1. Ba2Pt3AuSn4 [P-4m2]: r2SCAN electrons per atom (filled shells, Ba 5p) 6.0, band centre from the Fermi level (filled shells, Ba 5p) -13.46 eV, electrons per atom (filled shells, Pt 5d) 9.2, band centre from the Fermi level (filled shells, Pt 5d) -3.22 eV, electrons per atom (filled shells, Au 5d) 9.7, band centre from the Fermi level (filled shells, Au 5d) -4.95 eV
2. K2CdTe2 [Ibam]: r2SCAN+rVV10 electrons per atom (filled shells, Te 5p) 5.2, band centre from the valence band top (filled shells, Te 5p) -1.09 eV
3. Ce(PO4)Cl [C2/m]: r2SCAN electrons per atom (filled shells, O 2p) 4.8, band centre from the valence band top (filled shells, O 2p) -2.98 eV, electrons per atom (filled shells, Cl 3p) 5.3, band centre from the valence band top (filled shells, Cl 3p) -1.13 eV
4. tetragonal NdMn12 [I-4m2]: r2SCAN electrons per atom (filled shells, Nd 5d) 2.6, band centre from the Fermi level (filled shells, Nd 5d) -2.17 eV, electrons per atom (filled shells, Mn 3d) 5.6, band centre from the Fermi level (filled shells, Mn 3d) -3.37 eV
5. tetragonal SrSnTa2O7 [I-4m2]: r2SCAN electrons per atom (filled shells, Sn 5s) 1.8, band centre from the valence band top (filled shells, Sn 5s) -4.88 eV, electrons per atom (filled shells, Sn 5p) 0.9, band centre from the valence band top (filled shells, Sn 5p) -4.92 eV, electrons per atom (filled shells, Ta 5d) 2.3, band centre from the valence band top (filled shells, Ta 5d) -5.76 eV
6. monoclinic NaLa2CoO6 [P21/c]: r2SCAN+U electrons per atom (filled shells, O 2p) 4.8, band centre from the valence band top (filled shells, O 2p) -1.82 eV
7. monoclinic KCuSe3 [C2/c]: r2SCAN+rVV10 electrons per atom (filled shells, K 3p) 6.0, band centre from the Fermi level (filled shells, K 3p) -13.96 eV, electrons per atom (filled shells, Cu 3d) 9.6, band centre from the Fermi level (filled shells, Cu 3d) -2.82 eV, electrons per atom (filled shells, Se 4p) 4.5, band centre from the Fermi level (filled shells, Se 4p) -3.22 eV
8. triclinic C18H10F12I2N2 [P-1]: r2SCAN+rVV10 electrons per atom (filled shells, C 2p) 2.4, band centre from the valence band top (filled shells, C 2p) -5.38 eV, electrons per atom (filled shells, H 1s) 0.7, band centre from the valence band top (filled shells, H 1s) -5.65 eV, electrons per atom (filled shells, N 2p) 3.6, band centre from the valence band top (filled shells, N 2p) -3.62 eV
9. trigonal Fr3Ce(PO4)2 [P-3m1]: r2SCAN+U electrons per atom (filled shells, O 2p) 5.0, band centre from the valence band top (filled shells, O 2p) -4.42 eV
10. trigonal TlNi2S3 [P-3m1]: r2SCAN electrons per atom (filled shells, Tl 6s) 1.9, band centre from the valence band top (filled shells, Tl 6s) -5.16 eV, electrons per atom (filled shells, Tl 6p) 1.1, electrons per atom (filled shells, Ni 3d) 8.6, band centre from the valence band top (filled shells, Ni 3d) -2.12 eV, electrons per atom (filled shells, S 3p) 4.5
11. monoclinic C10H18O4S2 [P21/c]: r2SCAN+rVV10 electrons per atom (filled shells, C 2p) 3.2, band centre from the valence band top (filled shells, C 2p) -2.99 eV, electrons per atom (filled shells, H 1s) 0.8, band centre from the valence band top (filled shells, H 1s) -4.20 eV, electrons per atom (filled shells, O 2p) 4.8, band centre from the valence band top (filled shells, O 2p) -2.14 eV
12. orthorhombic Mn3FeAs2 [Ibam]: r2SCAN electrons per atom (filled shells, Mn 3d) 5.6, band centre from the Fermi level (filled shells, Mn 3d) -3.28 eV, electrons per atom (filled shells, Fe 3d) 6.8, band centre from the Fermi level (filled shells, Fe 3d) -2.61 eV, electrons per atom (filled shells, As 4s) 1.7, band centre from the Fermi level (filled shells, As 4s) -12.27 eV
13. tetragonal CaCoSn3 [I4mm]: r2SCAN electrons per atom (filled shells, Co 3d) 8.1, band centre from the Fermi level (filled shells, Co 3d) -1.44 eV, electrons per atom (filled shells, Sn 5s) 1.6, band centre from the Fermi level (filled shells, Sn 5s) -7.27 eV, electrons per atom (filled shells, Sn 5p) 2.9, band centre from the Fermi level (filled shells, Sn 5p) -2.96 eV
14. tetragonal ordered Cs0.5Rb0.5InCl4 [I-4]: r2SCAN+rVV10 electrons per atom (filled shells, In 5p) 1.3, electrons per atom (filled shells, Cl 3p) 5.5, band centre from the valence band top (filled shells, Cl 3p) -0.91 eV
15. tetragonal ordered Ta0.8Nb0.2Ru [P4/mmm]: r2SCAN electrons per atom (filled shells, Ta 5d) 3.8, band centre from the Fermi level (filled shells, Ta 5d) -3.59 eV, electrons per atom (filled shells, Nb 4d) 4.1, band centre from the Fermi level (filled shells, Nb 4d) -2.43 eV, electrons per atom (filled shells, Ru 4d) 7.3, band centre from the Fermi level (filled shells, Ru 4d) -3.36 eV
16. tetragonal BaPt2ZnGa [I-4m2]: r2SCAN electrons per atom (filled shells, Ga 4s) 1.5, band centre from the Fermi level (filled shells, Ga 4s) -6.44 eV, electrons per atom (filled shells, Ga 4p) 2.3, band centre from the Fermi level (filled shells, Ga 4p) -3.56 eV
17. tetragonal Rh2CrGa [I4/mmm]: r2SCAN electrons per atom (filled shells, Rh 4d) 8.3, band centre from the Fermi level (filled shells, Rh 4d) -2.90 eV, electrons per atom (filled shells, Cr 3d) 4.8, band centre from the Fermi level (filled shells, Cr 3d) -2.15 eV, electrons per atom (filled shells, Ga 4s) 1.2, band centre from the Fermi level (filled shells, Ga 4s) -7.23 eV
18. monoclinic Ni3PS [P21/m]: r2SCAN electrons per atom (filled shells, Ni 3d) 8.8, band centre from the Fermi level (filled shells, Ni 3d) -2.45 eV, electrons per atom (filled shells, P 3p) 3.8, band centre from the Fermi level (filled shells, P 3p) -5.41 eV, electrons per atom (filled shells, S 3p) 4.6, band centre from the Fermi level (filled shells, S 3p) -5.14 eV
19. rhombohedral Cs3PbCe3Te8 [R-3m]: r2SCAN+rVV10 electrons per atom (filled shells, Cs 5p) 6.0, band centre from the Fermi level (filled shells, Cs 5p) -8.72 eV, electrons per atom (filled shells, Pb 6s) 1.9, band centre from the Fermi level (filled shells, Pb 6s) -7.04 eV, electrons per atom (filled shells, Pb 6p) 1.8, electrons per atom (filled shells, Ce 5d) 2.0
20. spinel MgIn2O4 [Fd-3m]: r2SCAN electrons per atom (filled shells, In 5s) 0.5, band centre from the valence band top (filled shells, In 5s) -4.31 eV, electrons per atom (filled shells, In 5p) 0.7, band centre from the valence band top (filled shells, In 5p) -2.68 eV, electrons per atom (filled shells, O 2p) 5.1, band centre from the valence band top (filled shells, O 2p) -1.79 eV
21. cubic ZrCoIrZn [F-43m]: r2SCAN electrons per atom (filled shells, Zr 4d) 3.3, band centre from the Fermi level (filled shells, Zr 4d) -2.73 eV, electrons per atom (filled shells, Co 3d) 7.9, band centre from the Fermi level (filled shells, Co 3d) -1.75 eV, electrons per atom (filled shells, Ir 5d) 8.2, band centre from the Fermi level (filled shells, Ir 5d) -2.79 eV
22. orthorhombic La4NiGa3 [Pmm2]: r2SCAN electrons per atom (filled shells, Ga 4s) 1.1, band centre from the Fermi level (filled shells, Ga 4s) -5.99 eV, electrons per atom (filled shells, Ga 4p) 2.2, band centre from the Fermi level (filled shells, Ga 4p) -1.54 eV
23. tetragonal Zr6ZnGa [P4/mmm]: r2SCAN electrons per atom (filled shells, Zr 4d) 3.2, band centre from the Fermi level (filled shells, Zr 4d) -1.43 eV, electrons per atom (filled shells, Zn 3d) 9.9, band centre from the Fermi level (filled shells, Zn 3d) -6.82 eV, electrons per atom (filled shells, Ga 4s) 1.2, band centre from the Fermi level (filled shells, Ga 4s) -6.73 eV
24. orthorhombic Sr2Rh2Cu [Immm]: r2SCAN electrons per atom (filled shells, Rh 4d) 8.7, band centre from the Fermi level (filled shells, Rh 4d) -2.08 eV, electrons per atom (filled shells, Cu 3d) 9.8, band centre from the Fermi level (filled shells, Cu 3d) -2.70 eV